First-principles data

HISS run on Ga3GeMg6Si2 (space group C2), -2.4% equibiaxial strain in (001) finished: calculated electronic band gap = 0.00 eV
HSE03 run on ClSbTe (space group C2/m) finished: calculated electronic band gap = 0.60 eV
LDA run on VGeSb (space group I4mm), on the lattice of VGeAs finished: calculated electronic band gap = 0.00 eV
HSE12s run on AlMg2NaTe4 (space group I-42m) finished: calculated electronic band gap = 3.05 eV
mBEEF run on LaMnSi3 (space group Fmm2) finished: calculated electronic band gap = 0.00 eV
Hartree-Fock+SOC run on BrOSc (space group P4/nmm) finished: calculated electronic band gap = 12.28 eV
LDA run on AlCaRh (space group P-62m) finished: calculated electronic band gap = 0.00 eV
HSE06 run on BCo2GeLu (space group I4mm) finished: calculated electronic band gap = 0.00 eV
DD-r2SCANH run on Nb2O5 (space group C2/m), uniaxial strain ε = +0.8% along [100] finished: calculated electronic band gap = 5.10 eV [expt.: unstrained Nb2O5 (amorphous): band gap 3.4 eV]
DD-RSH-CAM+SOC run on CsClF6 (space group R-3), -0.8% biaxial strain in the (0001) plane finished: calculated electronic band gap = 6.99 eV
B1WC run on Cl3Cu2HgI (space group P1) finished: calculated electronic band gap = 1.69 eV
HSE06 run on TaTiSi2 (space group Amm2) finished: calculated electronic band gap = 0.00 eV
LAK run on BeMgS6Zn4 (space group P3m1), constrained to the MgBeZn4Se6 lattice finished: calculated electronic band gap = 2.75 eV
HSE12 run on SrCa2S3 (space group P-3m1) finished: calculated electronic band gap = 3.73 eV
rev-vdW-DF2 run on AlGa2Pd4Sc (space group P4/mmm) finished: calculated electronic band gap = 0.00 eV
HSE03+SOC run on MgPt6Sn (space group P4/mmm), constrained to the MgPt6Al lattice finished: calculated electronic band gap = 0.00 eV